Computed values

- Ni5As (space group Cmmm): r²SCAN mean Bader basin volume (Ni) 10.4 Å³, mean Bader basin volume (As) 13.8 Å³
- LaAu4Ga3 (space group P4/mmm): r²SCAN volume 20.1 Å³ per atom
- orthorhombic NbSbV2 (space group Ama2): r²SCAN largest spin moment within a sphere 0.53 μB, mean spin splitting in the top 1 eV of filled states 0.020 eV, mean spin splitting in the bottom 1 eV of empty states 0.019 eV, best other order less best altermagnet -0.1 meV per magnetic atom
- La5Ga2Al (space group I4/mcm): r²SCAN mean Bader charge (La) 0.98 e, mean Bader charge (Ga) -1.52 e, mean Bader charge (Al) -1.84 e
- langbeinite-type Ba2O12Si3Zr2: r2SCAN shifted to the HSE06 gap onset of direct absorption at 10 per μm 6.57 eV, direct absorption at 589 nm 0.00 per μm, efficiency of an ideal solar cell 0.5 μm thick by direct absorption 0.0 %
- hexagonal Ga3Ge2NiY3 (space group P-62m): r²SCAN interband ε2 (0.5 eV) 28, interband ε2 (0.75 eV) 17, interband ε2 (1 eV) 17, interband ε2 (1.25 eV) 23, interband ε2 (1.5 eV) 26, interband ε2 (2 eV) 19
- hexagonal AsC2GaHf4 (space group P-6m2): r²SCAN interband ε2 (0.5 eV) 23, interband ε2 (0.75 eV) 17, interband ε2 (1 eV) 16, interband ε2 (1.25 eV) 16, interband ε2 (1.5 eV) 20, interband ε2 (2 eV) 14
- cubic Co2HfSc (space group Fm-3m): r²SCAN nearest neighbours (Hf–Co) 2.73 Å, nearest neighbours (Sc–Co) 2.73 Å
- monoclinic Au6Ba14Rh3 (space group Cm): r²SCAN electrons per atom (filled shells, Ba 5p) 6.0, band centre from the Fermi level (filled shells, Ba 5p) -14.26 eV, electrons per atom (filled shells, Rh 4d) 9.1, band centre from the Fermi level (filled shells, Rh 4d) -1.96 eV, electrons per atom (filled shells, Au 5d) 9.9, band centre from the Fermi level (filled shells, Au 5d) -4.66 eV
- monoclinic ordered Ba2.5Sr0.5Sb2 (space group C2/m): r2SCAN+rVV10 plasma frequency 0.31 eV, rms Fermi velocity 2.06 ×10⁵ m/s, lowest plasma frequency 0.21 eV, highest plasma frequency 0.42 eV, resistivity times mean free path along best axis 682 ×10⁻¹⁶ Ω m²
- CrRhPt2 (space group I-4m2): r²SCAN resistivity times mean free path along worst axis 13.1 ×10⁻¹⁶ Ω m²
- cubic IrNiTaZn (space group F-43m): r²SCAN absorption of a small sphere in water (400 to 700 nm) 8.9 μm²/μm³, absorption of a small sphere in water (700 to 1350 nm) 5.5 μm²/μm³
- Ca2VN3 (space group Cmc21): r²SCAN shear modulus 44.6 GPa, Young's modulus 118 GPa, Poisson ratio 0.32, density 3.19 g/cm³, hydrostatic bulk modulus 107 GPa, universal anisotropy index 0.85
- Mg5Pt2Ga5 (space group C2/m): r²SCAN reflectance (450 nm) 65 %, reflectance (550 nm) 67 %, reflectance (633 nm) 69 %, reflectance (650 nm) 69 %
- monoclinic C3Sc2Ta (space group C2/m): r²SCAN mean Bader charge (Sc) 1.73 e, mean Bader charge (Ta) 2.09 e, mean Bader charge (C) -1.85 e
- LaYNiCu (space group Amm2): r²SCAN colour CIELAB (L*) 79, colour CIELAB (a*) -1, colour CIELAB (b*) 3, colour CIELAB (C*) 3